Calculated properties

Compound	System	Method	Remark	Result
Cu2O(100) with 5.6 bridging OH per nm² (a model of copper's native oxide)	reaction O-H* + HfCp(OMe)3 → O-Hf(C5H5)(OMe)2* + MeOH (HfCp(OMe)3 = (cyclopentadienyl)trimethoxohafnium), 1.43 nm² cell, gas at 10 Pa	transition-state theory on HSE06-D3(BJ)//r2SCAN+rVV10	r2SCAN+rVV10 missed its lab check on sticking probabilities	base-10 logarithm of the per-site net rate in s⁻¹ at 150 °C, assuming no competing reactions 4.1; base-10 logarithm of the per-site net rate in s⁻¹ at 250 °C, assuming no competing reactions 4.1; base-10 logarithm of the per-site net rate in s⁻¹ at 350 °C, assuming no competing reactions 4.0; base-10 logarithm of the per-site net rate in s⁻¹ at 450 °C, assuming no competing reactions 3.5
model SiOCH: methylated a-SiO2, 2.8 Si-CH3 nm⁻², 1.4 OH nm⁻²	reaction O-[C3H9Si]* + Ru(EtCp)(dmpd) → O-Ru(EtCp)* + [C3H9Si]dmpd (Ru(EtCp)(dmpd) = (2,4-dimethylpentadienyl)(ethylcyclopentadienyl)ruthenium) at a full inhibitor layer of (dimethylamino)trimethylsilane (bound by SiMe3(NMe2) + H* → SiC3H9* + C2H7N; 0.7 per nm²), 10 Pa gas pressure, 1.45 nm² cell	transition-state theory on HSE06-D3(BJ)//r2SCAN+rVV10	not checked against measurements; one patch of a glass that a learned potential made; the slab may have a lower form; with estimated vibrations	base-10 logarithm of the per-site net rate in s⁻¹ at 150 °C, assuming no competing reactions -33.8; base-10 logarithm of the per-site net rate in s⁻¹ at 250 °C, assuming no competing reactions -27.6; base-10 logarithm of the per-site net rate in s⁻¹ at 350 °C, assuming no competing reactions -23.4
amorphous Si3N4, surface groups: 4.3 NH2/nm² + 4.3 NH/nm²	reaction PhCOOH → C7H5O2* + H* (by O-H scission, opening one of the surface's Si-N bonds; PhCOOH = benzoic acid), 10 Pa gas pressure, 1.16 nm² cell	transition-state theory on rev-vdW-DF2//r2SCAN+rVV10	this method missed its lab check on sticking probabilities; its edge-sharing tetrahedra may be unusually reactive; one patch of a glass that a learned potential made; the product can fall back, so it assumes a further step that takes 1 s; the saddle covers only part of the step; the slab has a lower form; with estimated vibrations	base-10 logarithm of the per-site net rate in s⁻¹ at 150 °C, assuming no competing reactions -0.3; base-10 logarithm of the per-site net rate in s⁻¹ at 250 °C, assuming no competing reactions -3.0; base-10 logarithm of the per-site net rate in s⁻¹ at 350 °C, assuming no competing reactions -4.8; base-10 logarithm of the per-site net rate in s⁻¹ at 450 °C, assuming no competing reactions -6.1
clean TiN(100)	reaction HfCpCl3 → Hf(C5H5)Cl2* + Cl* (HfCpCl3 = trichloro(cyclopentadienyl)hafnium), 10 Pa gas pressure, 1.16 nm² cell	transition-state theory on optB88-vdW//r2SCAN+rVV10	r2SCAN+rVV10 missed its lab check on sticking probabilities; the product can fall back, so it assumes a further step that takes 1 s	base-10 logarithm of the per-site net rate in s⁻¹ at 150 °C, assuming no competing reactions -0.8; base-10 logarithm of the per-site net rate in s⁻¹ at 250 °C, assuming no competing reactions -0.4; base-10 logarithm of the per-site net rate in s⁻¹ at 350 °C, assuming no competing reactions -0.2; base-10 logarithm of the per-site net rate in s⁻¹ at 450 °C, assuming no competing reactions -0.1